Relaxed structures from a DFT study of RhCl(CO)2 adsorbed on Rh(211) precovered with 7.5 NH per nm²

They can include metastable forms and reference structures, such as a clean host or a free molecule. Learned potentials proposed many of the starting structures, and made any amorphous part.

A slab (C2ClH8N8O2Rh73), relaxed in rev-vdW-DF2 with the first 36 atoms held:
94
Lattice="10.4379 0 0 -2.0876 10.227 0 0 0 25" pbc="T T F"
Rh 9.394 0.852 6
Rh 7.307 2.557 6
Rh 5.219 4.261 6
Rh 3.131 5.966 6
Rh 1.044 7.67 6
Rh -1.044 9.375 6
Rh 3.479 0 6.778
Rh 1.392 1.704 6.778
Rh -0.696 3.409 6.778
Rh 7.654 5.114 6.778
Rh 5.567 6.818 6.778
Rh 3.479 8.523 6.778
Rh 5.915 0.852 7.556
Rh 3.827 2.557 7.556
Rh 1.74 4.261 7.556
Rh -0.348 5.966 7.556
Rh 8.002 7.67 7.556
Rh 5.915 9.375 7.556
Rh 0 0 8.334
Rh 8.35 1.704 8.334
Rh 6.263 3.409 8.334
Rh 4.175 5.114 8.334
Rh 2.088 6.818 8.334
Rh 0 8.523 8.334
Rh 2.436 0.852 9.112
Rh 0.348 2.557 9.112
Rh 8.698 4.261 9.112
Rh 6.611 5.966 9.112
Rh 4.523 7.67 9.112
Rh 2.436 9.375 9.112
Rh 6.959 0 9.89
Rh 4.871 1.704 9.89
Rh 2.783 3.409 9.89
Rh 0.696 5.114 9.89
Rh -1.392 6.818 9.89
Rh 6.959 8.523 9.89
Rh 9.393 0.855 10.631
Rh 7.3 2.561 10.629
Rh 3.136 5.963 10.638
Rh 1.038 7.68 10.637
Rh -1.03 9.384 10.648
Rh 5.207 4.261 10.68
Rh 3.478 0.007 11.435
Rh 1.404 1.704 11.42
Rh -0.688 3.393 11.436
Rh 7.648 5.114 11.391
Rh 3.47 8.517 11.444
Rh 5.576 6.798 11.458
Rh 5.909 0.858 12.17
Rh 3.812 2.556 12.216
Rh 1.742 4.268 12.203
Rh -0.366 5.947 12.186
Rh 8.018 7.677 12.175
Rh 5.89 9.352 12.19
Rh 8.318 1.715 12.933
Rh 2.084 6.817 12.936
Rh 4.149 5.134 13.039
Rh -0.012 8.474 13.017
Rh 8.303 10.202 12.988
Rh 6.198 3.35 13.061
Rh 8.66 4.24 13.727
Rh 0.268 2.573 13.826
Rh 6.574 5.944 13.883
Rh 4.542 7.648 13.904
Rh 2.498 9.337 13.855
Rh 2.318 0.727 14.269
Rh 7.157 0.092 14.529
Rh 0.611 5.199 14.545
Rh 9.04 6.818 14.489
Rh 6.974 8.559 14.543
Rh 4.908 1.674 14.574
N 0.407 0.812 14.69
Rh 2.838 3.45 14.724
N 6.949 4.157 14.674
N 0.734 9.107 14.712
Rh 3.006 6.094 15.333
N 0.947 3.505 15.428
H 10.31 0.546 15.543
N 7.364 6.885 15.49
N 3.362 10.224 15.464
H 6.725 3.899 15.647
H 0.621 8.61 15.612
N 3.274 1.769 15.665
N 6.389 9.841 15.892
C 4.283 7.377 15.965
C 3.908 4.54 16.072
H 0.695 3.322 16.41
H 3.163 9.943 16.435
H 7.18 6.609 16.466
Cl 0.884 6.442 16.637
H 3.252 1.629 16.685
H 6.026 9.444 16.775
O 4.744 4.268 16.87
O 4.708 7.803 16.985

A slab (C2ClH8N8O2Rh73), relaxed in rev-vdW-DF2 with the first 36 atoms held:
94
Lattice="10.4379 0 0 -2.0876 10.227 0 0 0 25" pbc="T T F"
Rh 9.394 0.852 6
Rh 7.307 2.557 6
Rh 5.219 4.261 6
Rh 3.131 5.966 6
Rh 1.044 7.67 6
Rh -1.044 9.375 6
Rh 3.479 0 6.778
Rh 1.392 1.704 6.778
Rh -0.696 3.409 6.778
Rh 7.654 5.114 6.778
Rh 5.567 6.818 6.778
Rh 3.479 8.523 6.778
Rh 5.915 0.852 7.556
Rh 3.827 2.557 7.556
Rh 1.74 4.261 7.556
Rh -0.348 5.966 7.556
Rh 8.002 7.67 7.556
Rh 5.915 9.375 7.556
Rh 0 0 8.334
Rh 8.35 1.704 8.334
Rh 6.263 3.409 8.334
Rh 4.175 5.114 8.334
Rh 2.088 6.818 8.334
Rh 0 8.523 8.334
Rh 2.436 0.852 9.112
Rh 0.348 2.557 9.112
Rh 8.698 4.261 9.112
Rh 6.611 5.966 9.112
Rh 4.523 7.67 9.112
Rh 2.436 9.375 9.112
Rh 6.959 0 9.89
Rh 4.871 1.704 9.89
Rh 2.783 3.409 9.89
Rh 0.696 5.114 9.89
Rh -1.392 6.818 9.89
Rh 6.959 8.523 9.89
Rh 9.39 0.853 10.634
Rh 7.302 2.565 10.632
Rh 3.14 5.969 10.637
Rh 1.041 7.68 10.643
Rh 5.214 4.255 10.662
Rh -1.034 9.379 10.655
Rh 3.473 0.003 11.435
Rh 1.406 1.706 11.402
Rh 9.723 3.409 11.433
Rh 7.649 5.112 11.416
Rh 3.471 8.523 11.442
Rh 5.573 6.8 11.453
Rh 5.912 0.854 12.17
Rh 3.818 2.55 12.213
Rh 1.754 4.237 12.197
Rh -0.35 5.958 12.168
Rh 8.019 7.674 12.18
Rh 5.89 9.351 12.194
Rh 8.323 1.704 12.944
Rh 2.069 6.812 12.942
Rh 6.194 3.349 13.035
Rh 4.145 5.152 13.02
Rh 8.308 10.217 13.003
Rh -0.029 8.457 13.062
Rh 0.327 2.582 13.728
Rh 2.478 9.336 13.844
Rh 8.655 4.158 13.895
Rh 6.562 5.955 13.864
Rh 4.528 7.641 13.93
Rh 2.301 0.76 14.258
Rh 7.124 0.071 14.541
Rh 0.716 5.09 14.466
Rh 6.993 8.578 14.54
Rh 4.896 1.665 14.559
Rh 2.832 3.468 14.628
Rh 9.039 6.776 14.576
N 0.392 0.894 14.692
N 6.833 4.163 14.676
N 0.722 9.129 14.733
Rh 2.926 6.098 15.368
N -0.93 5.056 15.472
N 7.3 6.907 15.492
N 3.321 10.212 15.47
H 10.301 0.65 15.553
N 3.242 1.834 15.63
H 6.563 3.919 15.641
H 0.678 8.627 15.645
C 4.355 7.297 15.948
N 6.345 9.822 15.896
C 3.74 4.489 16.107
H 3.086 9.908 16.427
H 9.367 4.82 16.464
H 7.063 6.64 16.458
H 3.201 1.728 16.652
H 6.005 9.426 16.788
O 4.525 4.217 16.954
O 4.85 7.641 16.965
Cl 1.497 7.011 17.051

A slab (C2ClH8N8O2Rh73), relaxed in rev-vdW-DF2 with the first 36 atoms held:
94
Lattice="10.4379 0 0 -2.0876 10.227 0 0 0 25" pbc="T T F"
Rh 9.394 0.852 6
Rh 7.307 2.557 6
Rh 5.219 4.261 6
Rh 3.131 5.966 6
Rh 1.044 7.67 6
Rh -1.044 9.375 6
Rh 3.479 0 6.778
Rh 1.392 1.704 6.778
Rh -0.696 3.409 6.778
Rh 7.654 5.114 6.778
Rh 5.567 6.818 6.778
Rh 3.479 8.523 6.778
Rh 5.915 0.852 7.556
Rh 3.827 2.557 7.556
Rh 1.74 4.261 7.556
Rh -0.348 5.966 7.556
Rh 8.002 7.67 7.556
Rh 5.915 9.375 7.556
Rh 0 0 8.334
Rh 8.35 1.704 8.334
Rh 6.263 3.409 8.334
Rh 4.175 5.114 8.334
Rh 2.088 6.818 8.334
Rh 0 8.523 8.334
Rh 2.436 0.852 9.112
Rh 0.348 2.557 9.112
Rh 8.698 4.261 9.112
Rh 6.611 5.966 9.112
Rh 4.523 7.67 9.112
Rh 2.436 9.375 9.112
Rh 6.959 0 9.89
Rh 4.871 1.704 9.89
Rh 2.783 3.409 9.89
Rh 0.696 5.114 9.89
Rh -1.392 6.818 9.89
Rh 6.959 8.523 9.89
Rh 9.383 0.85 10.638
Rh 3.13 5.952 10.647
Rh 1.05 7.686 10.643
Rh 7.303 2.552 10.655
Rh 5.211 4.254 10.685
Rh -1.054 9.376 10.659
Rh 3.474 0.001 11.408
Rh 1.401 1.685 11.446
Rh 9.734 3.393 11.431
Rh 7.644 5.104 11.421
Rh 5.556 6.811 11.412
Rh 3.467 8.512 11.433
Rh 5.885 0.835 12.168
Rh 3.833 2.566 12.203
Rh 1.753 4.268 12.175
Rh -0.344 5.964 12.173
Rh 8.007 7.662 12.154
Rh 5.892 9.346 12.172
Rh 10.402 0.053 13.005
Rh 2.07 6.785 12.959
Rh -0.058 8.454 13.018
Rh 8.344 1.71 13.133
Rh 6.189 3.393 13.092
Rh 4.175 5.127 13.059
Rh 0.43 2.584 13.744
Rh 8.696 4.31 13.845
Rh 6.569 5.976 13.751
Rh 2.423 9.288 13.827
Rh 2.36 0.79 13.899
Rh 4.536 7.638 13.885
N 7.497 2.92 14.475
Rh 6.996 8.568 14.506
Rh 4.919 10.173 14.526
N 9.03 0.344 14.628
Rh 4.881 1.639 14.586
Rh 0.699 5.144 14.571
Rh 9.014 6.847 14.58
N 0.627 9.217 14.66
Rh 2.915 3.481 14.755
N 1.053 3.404 15.433
Rh 2.98 6.167 15.41
N 7.22 6.862 15.405
H 9.421 0.81 15.457
N 3.163 1.682 15.506
H 7.305 2.656 15.451
N -1.025 5.171 15.495
N 3.239 10.138 15.472
H 0.526 8.842 15.622
C 4.393 7.408 15.926
C 3.917 4.594 16.105
H 0.808 3.179 16.407
H 6.92 6.599 16.354
H 2.988 9.771 16.403
H 3.014 1.377 16.477
H 9.23 4.931 16.479
O 4.75 4.376 16.92
O 4.909 7.824 16.902
Cl 1.557 7.11 17.093

A slab (C2ClH8N8O2Rh73), relaxed in rev-vdW-DF2 with the first 36 atoms held:
94
Lattice="10.4379 0 0 -2.0876 10.227 0 0 0 25" pbc="T T F"
Rh 9.394 0.852 6
Rh 7.307 2.557 6
Rh 5.219 4.261 6
Rh 3.131 5.966 6
Rh 1.044 7.67 6
Rh -1.044 9.375 6
Rh 3.479 0 6.778
Rh 1.392 1.704 6.778
Rh -0.696 3.409 6.778
Rh 7.654 5.114 6.778
Rh 5.567 6.818 6.778
Rh 3.479 8.523 6.778
Rh 5.915 0.852 7.556
Rh 3.827 2.557 7.556
Rh 1.74 4.261 7.556
Rh -0.348 5.966 7.556
Rh 8.002 7.67 7.556
Rh 5.915 9.375 7.556
Rh 0 0 8.334
Rh 8.35 1.704 8.334
Rh 6.263 3.409 8.334
Rh 4.175 5.114 8.334
Rh 2.088 6.818 8.334
Rh 0 8.523 8.334
Rh 2.436 0.852 9.112
Rh 0.348 2.557 9.112
Rh 8.698 4.261 9.112
Rh 6.611 5.966 9.112
Rh 4.523 7.67 9.112
Rh 2.436 9.375 9.112
Rh 6.959 0 9.89
Rh 4.871 1.704 9.89
Rh 2.783 3.409 9.89
Rh 0.696 5.114 9.89
Rh -1.392 6.818 9.89
Rh 6.959 8.523 9.89
Rh 9.399 0.85 10.632
Rh 3.134 5.968 10.636
Rh 1.037 7.675 10.637
Rh -1.037 9.378 10.631
Rh 7.3 2.566 10.654
Rh 5.207 4.267 10.675
Rh 3.48 -0.001 11.415
Rh -0.695 3.407 11.393
Rh 7.647 5.112 11.412
Rh 3.464 8.521 11.446
Rh 1.394 1.7 11.467
Rh 5.577 6.813 11.45
Rh 5.903 0.853 12.175
Rh 3.821 2.565 12.201
Rh 1.736 4.275 12.209
Rh -0.375 5.93 12.212
Rh 8.022 7.666 12.189
Rh 5.907 9.354 12.195
Rh 2.09 6.812 12.938
Rh -2.083 10.208 12.946
Rh 8.313 1.654 12.986
Rh 4.163 5.137 13.008
Rh -0.039 8.465 12.999
Rh 6.18 3.365 13.064
Rh 0.355 2.516 13.818
Rh 2.371 0.821 13.886
Rh 8.641 4.209 13.889
Rh 6.595 6.032 13.855
Rh 4.545 7.659 13.915
Rh 2.449 9.301 13.869
Rh 0.677 5.171 14.523
Rh 7.043 8.7 14.548
Rh 7.048 0.013 14.551
Rh 4.907 1.64 14.58
N 9.021 2.408 14.638
Rh -1.379 6.845 14.557
N 0.626 9.249 14.641
Rh 2.896 3.457 14.729
N 6.82 4.263 14.672
Rh 3.038 6.067 15.308
N 1.036 3.474 15.418
N 3.179 1.677 15.508
N 7.347 6.99 15.469
N 3.264 10.175 15.502
H 8.8 2.016 15.568
H 6.563 4.019 15.641
H 0.415 8.909 15.592
N 6.292 9.853 15.909
C 4.306 7.35 15.96
C 3.923 4.538 16.112
H 0.757 3.277 16.39
H 3.01 1.367 16.474
Cl 0.078 6.502 16.497
H 7.172 6.737 16.453
H 3.047 9.909 16.473
H 5.979 9.412 16.79
O 4.752 4.275 16.922
O 4.711 7.753 16.999

A slab (C2ClH8N8O2Rh73), relaxed in rev-vdW-DF2 with the first 36 atoms held:
94
Lattice="10.4379 0 0 -2.0876 10.227 0 0 0 25" pbc="T T F"
Rh 9.394 0.852 6
Rh 7.307 2.557 6
Rh 5.219 4.261 6
Rh 3.131 5.966 6
Rh 1.044 7.67 6
Rh -1.044 9.375 6
Rh 3.479 0 6.778
Rh 1.392 1.704 6.778
Rh -0.696 3.409 6.778
Rh 7.654 5.114 6.778
Rh 5.567 6.818 6.778
Rh 3.479 8.523 6.778
Rh 5.915 0.852 7.556
Rh 3.827 2.557 7.556
Rh 1.74 4.261 7.556
Rh -0.348 5.966 7.556
Rh 8.002 7.67 7.556
Rh 5.915 9.375 7.556
Rh 0 0 8.334
Rh 8.35 1.704 8.334
Rh 6.263 3.409 8.334
Rh 4.175 5.114 8.334
Rh 2.088 6.818 8.334
Rh 0 8.523 8.334
Rh 2.436 0.852 9.112
Rh 0.348 2.557 9.112
Rh 8.698 4.261 9.112
Rh 6.611 5.966 9.112
Rh 4.523 7.67 9.112
Rh 2.436 9.375 9.112
Rh 6.959 0 9.89
Rh 4.871 1.704 9.89
Rh 2.783 3.409 9.89
Rh 0.696 5.114 9.89
Rh -1.392 6.818 9.89
Rh 6.959 8.523 9.89
Rh 9.388 0.843 10.644
Rh 7.308 2.562 10.662
Rh 5.211 4.253 10.652
Rh 3.127 5.956 10.661
Rh 1.039 7.666 10.684
Rh -1.05 9.364 10.674
Rh 1.383 1.692 11.398
Rh 9.736 3.398 11.438
Rh 7.637 5.101 11.444
Rh 5.56 6.804 11.398
Rh 3.457 8.512 11.446
Rh 1.375 10.199 11.461
Rh 5.922 0.866 12.146
Rh 5.882 9.371 12.139
Rh 3.833 2.521 12.154
Rh 1.716 4.263 12.15
Rh -0.346 5.979 12.174
Rh 8.006 7.632 12.151
Rh 8.38 1.73 13.025
Rh 6.273 3.438 13.046
Rh 8.321 10.206 13.05
Rh 4.163 5.091 13.069
Rh 2.104 6.829 13.079
Rh -0.011 8.528 13.117
Rh 8.696 4.253 13.731
Rh 2.455 0.877 13.786
Rh 0.388 2.59 13.764
Rh 6.668 6.015 13.794
Rh 4.553 7.683 13.752
Rh 2.451 9.373 13.835
Rh 6.986 0.052 14.525
N 8.952 0.443 14.594
Rh 4.925 1.717 14.596
Rh 2.813 3.423 14.611
N 4.903 3.728 14.607
Rh 0.71 5.178 14.635
N 2.703 5.476 14.589
Rh 6.942 8.546 14.61
N -1.496 8.868 14.585
Rh -1.319 6.835 14.875
N 1.614 1.979 15.201
N 5.764 7.093 15.192
H 9.342 0.915 15.421
H 5.271 4.217 15.435
N 9.325 4.907 15.429
H 3.096 5.93 15.441
H -1.167 9.446 15.367
N 3.202 10.22 15.447
Rh 1.06 7.831 15.688
H 1.467 1.756 16.195
H 5.455 6.91 16.159
H 9.158 4.552 16.378
H 3.121 9.853 16.407
C 0.8 9.392 16.637
C -0.483 7.09 16.709
Cl 2.972 7.278 17.114
O 2.672 0.015 17.398
O -0.838 6.865 17.807

A slab (C2ClH8N8O2Rh73, net moment 0.3 μB), relaxed in rev-vdW-DF2 with the first 36 atoms held:
94
Lattice="10.4379 0 0 -2.0876 10.227 0 0 0 30" pbc="T T F"
Rh 9.394 0.852 6
Rh 7.307 2.557 6
Rh 5.219 4.261 6
Rh 3.131 5.966 6
Rh 1.044 7.67 6
Rh -1.044 9.375 6
Rh 3.479 0 6.778
Rh 1.392 1.704 6.778
Rh -0.696 3.409 6.778
Rh 7.654 5.114 6.778
Rh 5.567 6.818 6.778
Rh 3.479 8.523 6.778
Rh 5.915 0.852 7.556
Rh 3.827 2.557 7.556
Rh 1.74 4.261 7.556
Rh -0.348 5.966 7.556
Rh 8.002 7.67 7.556
Rh 5.915 9.375 7.556
Rh 0 0 8.334
Rh 8.35 1.704 8.334
Rh 6.263 3.409 8.334
Rh 4.175 5.114 8.334
Rh 2.088 6.818 8.334
Rh 0 8.523 8.334
Rh 2.436 0.852 9.112
Rh 0.348 2.557 9.112
Rh 8.698 4.261 9.112
Rh 6.611 5.966 9.112
Rh 4.523 7.67 9.112
Rh 2.436 9.375 9.112
Rh 6.959 0 9.89
Rh 4.871 1.704 9.89
Rh 2.783 3.409 9.89
Rh 0.696 5.114 9.89
Rh -1.392 6.818 9.89
Rh 6.959 8.523 9.89
Rh 9.389 0.842 10.66
Rh 7.303 2.552 10.669
Rh 5.209 4.253 10.659
Rh 3.126 5.955 10.659
Rh 1.04 7.666 10.669
Rh -1.053 9.367 10.66
Rh 1.381 1.691 11.395
Rh 9.721 3.391 11.441
Rh 7.64 5.092 11.446
Rh 5.556 6.805 11.395
Rh 3.461 8.504 11.446
Rh 1.378 10.203 11.442
Rh 5.924 0.863 12.156
Rh 3.83 2.526 12.155
Rh 1.71 4.258 12.155
Rh -0.339 5.977 12.156
Rh 8.006 7.642 12.155
Rh 5.886 9.372 12.155
Rh 8.371 1.714 13.064
Rh 6.269 3.428 13.055
Rh 4.158 5.092 13.076
Rh 2.105 6.828 13.055
Rh 0.005 8.544 13.064
Rh 8.334 10.207 13.083
Rh 2.455 0.893 13.77
Rh 0.384 2.584 13.767
Rh 8.699 4.26 13.765
Rh 6.629 6.001 13.768
Rh 4.555 7.695 13.768
Rh 2.434 9.375 13.765
Rh 6.954 0.032 14.605
N 8.925 0.422 14.609
Rh 4.909 1.703 14.602
Rh 2.81 3.441 14.635
N 4.894 3.714 14.61
Rh 0.688 5.15 14.601
N 2.661 5.538 14.61
Rh -1.359 6.818 14.605
Rh 6.981 8.549 14.62
N -1.371 8.828 14.611
N 1.617 1.983 15.192
N 5.788 7.089 15.203
H 5.284 4.202 15.429
N 9.346 5.05 15.435
H 3.061 6.017 15.428
N 3.081 10.165 15.435
H 9.326 0.851 15.459
H -1.026 9.308 15.457
H 1.362 1.689 16.149
H 5.609 6.868 16.191
H 9.127 4.76 16.395
H 2.844 9.888 16.394
Cl 0.191 0.277 17.67
Rh 0.684 1.232 19.709
C 9.667 1.83 20.626
C 1.755 1.836 21.085
O 8.781 2.237 21.245
O 2.395 2.237 21.959

A slab (H8N8Rh72), relaxed in rev-vdW-DF2 with the first 36 atoms held:
88
Lattice="10.4379 0 0 -2.0876 10.227 0 0 0 25" pbc="T T F"
Rh 9.394 0.852 6
Rh 7.307 2.557 6
Rh 5.219 4.261 6
Rh 3.131 5.966 6
Rh 1.044 7.67 6
Rh -1.044 9.375 6
Rh 3.479 0 6.778
Rh 1.392 1.704 6.778
Rh -0.696 3.409 6.778
Rh 7.654 5.114 6.778
Rh 5.567 6.818 6.778
Rh 3.479 8.523 6.778
Rh 5.915 0.852 7.556
Rh 3.827 2.557 7.556
Rh 1.74 4.261 7.556
Rh -0.348 5.966 7.556
Rh 8.002 7.67 7.556
Rh 5.915 9.375 7.556
Rh 0 0 8.334
Rh 8.35 1.704 8.334
Rh 6.263 3.409 8.334
Rh 4.175 5.114 8.334
Rh 2.088 6.818 8.334
Rh 0 8.523 8.334
Rh 2.436 0.852 9.112
Rh 0.348 2.557 9.112
Rh 8.698 4.261 9.112
Rh 6.611 5.966 9.112
Rh 4.523 7.67 9.112
Rh 2.436 9.375 9.112
Rh 6.959 0 9.89
Rh 4.871 1.704 9.89
Rh 2.783 3.409 9.89
Rh 0.696 5.114 9.89
Rh -1.392 6.818 9.89
Rh 6.959 8.523 9.89
Rh 9.389 0.846 10.643
Rh 7.304 2.555 10.639
Rh 3.132 5.97 10.627
Rh 1.044 7.674 10.646
Rh 5.213 4.257 10.655
Rh -1.034 9.379 10.657
Rh 3.473 0.001 11.431
Rh 1.396 1.694 11.428
Rh 9.742 3.39 11.438
Rh 7.643 5.116 11.392
Rh 5.582 6.796 11.436
Rh 3.461 8.521 11.439
Rh 5.908 0.858 12.182
Rh 3.812 2.546 12.205
Rh 1.749 4.265 12.165
Rh -0.372 5.945 12.167
Rh 8.011 7.684 12.18
Rh 5.892 9.358 12.195
Rh 8.331 1.704 12.96
Rh 4.138 5.115 13.021
Rh 2.112 6.793 13.008
Rh -0.016 8.475 13.032
Rh 8.302 10.199 13.032
Rh 6.206 3.35 13.054
Rh 8.68 4.258 13.732
Rh 4.495 7.603 13.691
Rh 0.289 2.6 13.862
Rh 6.532 5.933 13.912
Rh 2.491 9.316 13.871
Rh 2.333 0.763 14.325
Rh 7.119 0.051 14.549
Rh 0.659 5.269 14.469
Rh -1.381 6.786 14.497
Rh 4.902 1.698 14.575
Rh 2.812 3.492 14.557
Rh 6.924 8.512 14.567
N 0.41 0.834 14.724
N 6.961 4.141 14.67
N 0.718 9.118 14.731
N 1.024 3.647 15.441
N 5.406 0.002 15.477
N 7.38 6.846 15.508
H -0.104 0.574 15.585
H 6.766 3.823 15.628
H 0.552 8.624 15.62
N 3.277 1.928 15.657
N 6.254 9.701 15.961
H 0.798 3.391 16.412
H 3.097 9.96 16.446
H 7.215 6.546 16.478
H 3.176 1.841 16.677
H 5.85 9.272 16.812
